| Compound | Space group | System | Functional | Remark | Result | experiment |
|---|---|---|---|---|---|---|
| Se4TaW | P-3m1, #164 | - | PBE+D3(BJ) | - | volume 20.6 Å³ per atom | - |
| CdHgSe2 | P-4m2 | - | PET-OMAD-S (machine-learned potential) | without LO-TO splitting | top zone-centre optical mode 180 cm⁻¹ | - |
| AgF6FeK2 | Fm-3m, #225 | using the K2AgTlF6 cell parameters | DFT (PBEsol) | - | magnetic moment 0.50 μB/atom | - |
| FeNi3 | R-3m, #166 | +1.5% equibiaxial strain in (0001) | DFT (PBEsol) | - | magnetic moment 1.09 μB/atom | unstrained FeNi3 (Cu3Au type, Pm-3m): saturation moment per atom 1.2 μB (0 K, ordered state) |
| Na4RuIrO6 | C2 | - | DFT (PBEsol) | - | volume 11.2 Å³ per atom | - |
| Fe2Ni5Pt | P4/mmm, #123 | +0.5% [001] uniaxial strain | PET-OMat-S (machine-learned potential) | - | strain energy 0.129 meV atom⁻¹; axial stress under uniaxial loading (tensile positive) 0.732 GPa | - |
| HfIr4Si4Ti2Zr | Pm, #6 | sheared by +3% between the [100] and [010] axes | DFT (PBE) | - | mean distance to the closest neighbouring atom 2.517 Å; min. Ir–1NN distance 2.399 Å; longest Ir–neighbour distance in the first coordination sphere 2.522 Å | - |
| Br10ClIRb12 | C2/m, #12 | under 1.5 GPa pressure | r2SCAN meta-GGA | - | longest I–neighbour distance in the first coordination sphere 4.068 Å; change in cell volume -7.057 % | - |